DFT results

formula; symmetry; functional; remark; bulk modulus [GPa]; measured
Ba2PNbO6; P4/mmm; MACE-MPA-0 (machine-learned potential); doubtful: it relaxed to a cell whose proportions differ from the given one's by over 8%; 111; -
RbBF4; Cmcm; SevenNet-0+D3(BJ) (machine-learned potential); -; 15; -
LiIn3; Pm-3m; MACE-MPA-0 (machine-learned potential); -; 36; -
MgCuO2; P-6m2; SevenNet-l3i5 (machine-learned potential); -; 125; -
LaScRu2O6; R3; MACE-MPA-0 (machine-learned potential); -; 145; -
Ti2NbN3; Immm; MACE-MPA-0 (machine-learned potential); -; 268; -
Zr3Si3N8; R3; SevenNet-l3i5 (machine-learned potential); -; 154; -
3R-WS2; -; rev-vdW-DF2; -; 59; WS2 (P63/mmc): bulk modulus = 61 GPa
B2 IrAl; -; PBEsol; -; 250; -
ordered In0.5Ga0.5N; P3m1; PET-MAD-S 1.6 (machine-learned potential); -; 159; -
NbMo2; Fmmm; PET-MAD-S 1.6 (machine-learned potential); -; 160; -
LaPt2GeGa; Pmm2; PET-MAD-S 1.6 (machine-learned potential); -; 111; -
MnInAl; Fmmm; PET-OMat-S (machine-learned potential); -; 86; -
Mg4SSe2Te; Pm; PBEsol; -; 46; -
spinel ZnIn2O4; Fd-3m; PET-MAD-S 1.6 (machine-learned potential); -; 154; -
L12 Fe3Pt; Pm-3m; PBE; -; 174; -